Rb2PbCd2Se4 in C2/m, at 4 GPa | r²SCAN | median ħω of optical transitions 5.007 eV
Cu3AsS4 in I-42m, at 6 GPa | r²SCAN | median ħω of optical transitions 2.728 eV
2H delafossite AgAlO2, +1.2% biaxial strain parallel to (11-20) | r²SCAN | median ħω of optical transitions 5.233 eV | elastic strain energy 4.005 meV atom⁻¹ | direction-averaged in-plane stress σip (positive for tension) 5.025 GPa
Cl8PbSrZn2 in #82 | HSE06+BSE | median ħω of optical transitions 7.704 eV